First-principles data

Crystal	Symmetry	System	Theory	Remark	Result
ZrNbRu2Si2	Pm	+2% biaxial strain in the (010) plane	r2SCAN meta-GGA	doubtful	energy relative to the unstrained cell 9.501 meV/atom
PbSi5C6	P3m1	-	SevenNet-l3i5+D3(BJ) (machine-learned potential)	-	bulk modulus 201 GPa